First-principles data

Crystal  Case  Theory  Remark  Initial-state zinc 1s core-electron binding energy minus its mean value in the film without defects [eV]  Initial-state Zn 1s core-level shift (CLS) from the same atom's binding energy in the pristine structure [eV]
low-density a-InGaZnO$_4$ (ρ = 5.53 g/cm³)  Zn atom (bonded to 4 O; 3.84 Å from the defect) at interstitial H (charge -1; as H on metal; nearest metals Ga at 1.7 Å, Zn at 1.8 Å, Zn at 2.1 Å, Zn at 3.3 Å and Ga at 3.7 Å)  DFT-r2SCAN  not checked against measurements; a learned potential made the glass; usually not the lowest form at this charge; includes a lasting rearrangement of the glass; without the cell's charged background, about 0.2 eV higher per unit of positive charge; with the core hole its sign may differ  0.06  -0.12